* Ge3SiC2 [Imm2]: OFR2 DOS within ~0.2 eV of EF 0.229 states/eV per atom
* Hf2TaS2Se4 [P3m1], +1.6% uniaxial strain along [0001]: vdW-DF-C09 DOS within ~0.2 eV of EF 0.305 states/eV per atom
* Ni2AuZn [I4/mmm], -2.25% biaxial strain in the (001) plane: hybrid DFT (HSE06) (remark: doubtful: the average over energy may be far from the value at the Fermi level itself, and can even change the other way) DOS within ~0.2 eV of EF 0.431 states/eV per atom
* RuO2 [C2/m], -0.5% biaxial strain in the (001) plane: DFT (r2SCAN) DOS within ~0.2 eV of EF 0.507 states/eV per atom, strain energy Es 0.452 meV atom⁻¹, mean in-plane stress (negative in compression) -1.134 GPa
* AgCuAu2Sn2 [Immm], +1% uniaxial strain along [100]: DFT-PBEsol DOS within ~0.2 eV of EF 0.328 states/eV per atom, strain energy Es 0.283 meV atom⁻¹, σ_uniaxial (tensile > 0) 0.609 GPa
* Rb2KHg3Bi2 [R-3m], on the lattice of Rb2KAu3Bi2: hybrid DFT (HSE06) DOS within ~0.2 eV of EF 0.567 states/eV per atom
* BaZrAs2 [P6_3/mmc]: hybrid DFT (HSE06) DOS within ~0.2 eV of EF 0.101 states/eV per atom
* Hf4WCN4 [I4mm]: MS0 DOS within ~0.2 eV of EF 0.327 states/eV per atom
* NiAu4 [Immm], on the lattice of PdAu4: rVV10 DOS within ~0.2 eV of EF 0.636 states/eV per atom
* Pd3Sn [Fm-3m]: DFT-PBEsol DOS within ~0.2 eV of EF 0.421 states/eV per atom, average electron speed at the Fermi level 8.280 10⁵ m/s
* TaVPd [P4mm], at 1.5 GPa: DFT-PBEsol DOS within ~0.2 eV of EF 0.898 states/eV per atom
* SnPbAs2 [R3m], +3.6% shear strain between [11-20] and [1-100]: hybrid DFT (HSE06) DOS within ~0.2 eV of EF 0.382 states/eV per atom, average electron speed at the Fermi level 8.381 10⁵ m/s